{"formula": "Hf4SnC2Se", "sg": "No. 187", "xc": "DFT (PBEsol)", "computed electronic band gap [eV]": 0.00}
{"formula": "(100)-oriented TiNbMo5 surface", "sg": "No. 42", "case": "t_film = 7.9 Å", "xc": "DFT (r2SCAN)", "computed electronic band gap [eV]": 0.00}
{"formula": "V2Pt3Pd", "sg": "Cmmm", "case": "(100) surface, 7.7 Å film", "xc": "BEEF-vdW", "computed electronic band gap [eV]": 0.00}
{"formula": "(100)-oriented BaAg4Sb2 surface", "sg": "No. 136", "case": "t_film = 4.2 Å", "xc": "DFT (r2SCAN)", "computed electronic band gap [eV]": 0.00}
{"formula": "(100)-oriented InGa2As2Sb surface", "sg": "No. 44", "case": "t_film = 6.3 Å", "xc": "HSE03", "computed electronic band gap [eV]": 0.62}
{"formula": "(100)-oriented TiPt8 surface", "sg": "No. 139", "case": "t_film = 8.3 Å", "xc": "hybrid DFT (HSE06)", "computed electronic band gap [eV]": 0.00}
{"formula": "Ir2ZnAl", "case": "(110)-oriented slab, t ≈ 13 Å, outermost Ir atoms replaced with Cu", "xc": "hybrid DFT (HSE06)", "computed electronic band gap [eV]": 0.00}
{"formula": "Ag2MoBr6", "sg": "R-3", "xc": "hybrid DFT (HSE06)", "remark": "doubtful", "computed electronic band gap [eV]": 0.30}